## Sc$_{2}$FeIn$_{4}$Sn$_{2}$ (I4/mmm)
MACE-MPA-0 (machine-learned potential) results
C11: 90.81 GPa
C12: 32.79 GPa
C13: 46.10 GPa
C33: 125.8 GPa
C44: -21.13 GPa

## RuPt (Pm-3m), on the lattice of RuAl
r2SCAN meta-GGA results
remark: doubtful
C11: 324.8 GPa

## Sr2YRuO6 (P4/mmm)
SevenNet-0 (machine-learned potential) results
C11: 225.6 GPa
C12: 58.95 GPa
C13: 60.90 GPa
C33: 251.2 GPa
C44: -126.4 GPa

## Mn$_{2}$GaAl (P4/mmm)
MACE-MPA-0 (machine-learned potential) results
C11: 74.80 GPa
C12: 118.9 GPa
C13: 104.1 GPa
C33: 207.4 GPa
C44: 85.51 GPa

## Co$_{2}$Ru$_{2}$GeSi (P4mm)
SevenNet-l3i5 (machine-learned potential) results
remark: doubtful: the cell is unstable against strain in DFT
C11: 228.6 GPa
C12: 160.2 GPa
C13: 209.0 GPa
C33: 501.7 GPa
C44: -94.67 GPa

## Pb$_{3}$HgS$_{4}$ (P$\bar{4}$3m)
PET-OMAD-S (machine-learned potential) results
remark: doubtful: the cell is unstable against strain in DFT
C11: 39.97 GPa
C12: 40.80 GPa
C44: -12.52 GPa

## Au$_{4}$InSn$_{2}$Sb (I4/mmm)
PET-OMat-S (machine-learned potential) results
C11: 102.2 GPa
C12: 34.58 GPa
C13: 33.02 GPa
C33: 105.1 GPa
C44: -1.61 GPa

## Ba$_{6}$SnO$_{8}$ (Fm$\bar{3}$m)
HSE06 hybrid DFT results
remark: doubtful: two programs disagree under PBEsol
C11: 133.7 GPa

## TaW$_{2}$Cu (Fm$\bar{3}$m)
PET-MAD-S 1.6 (machine-learned potential) results
C11: 194.6 GPa
C12: 211.8 GPa
C44: 92.14 GPa

## RbKCsP (P63mc)
PET-OMat-S (machine-learned potential) results
C11: 9.49 GPa
C12: 15.67 GPa
C13: 2.90 GPa
C33: 24.25 GPa
C44: 2.09 GPa

## Zr7Mo (I4/mmm)
EAM (force field) results
C11: 204.3 GPa
C12: 32.74 GPa
C13: 115.8 GPa
C33: 138.4 GPa
C44: 75.18 GPa

## Si$_{3}$Sn (Fm$\bar{3}$m)
r2SCAN meta-GGA results
remark: doubtful: the cell is unstable against strain in DFT
C11: 43.19 GPa
C12: 87.62 GPa
C44: -36.08 GPa

## HfAlIr2 (Fm-3m)
HSE06 hybrid DFT results
remark: doubtful: the cell is unstable against strain in DFT
C11: -56.50 GPa
C12: 383.0 GPa
C44: 90.35 GPa

## ScPd$_{2}$Sb (Fm$\bar{3}$m)
HSE06 hybrid DFT results
remark: doubtful: the cell is unstable against strain in DFT
C11: 120.5 GPa
C12: 139.0 GPa
C44: 63.71 GPa

## MnMoP$_{2}$ (P6$_{3}$/mmc)
HSE06 hybrid DFT results
remark: doubtful: the result may have an error that comes from the set-up or the analysis
C11: 25.63 GPa
C12: -127.0 GPa
C13: -52.47 GPa
C33: 110.2 GPa

## rhombohedral CsYCl2Br2 (R3m, No. 160)
PET-OMat-S (machine-learned potential) results
C11: -7.41 GPa
C12: 59.03 GPa
C13: 14.32 GPa
C33: 28.63 GPa
C44: 11.56 GPa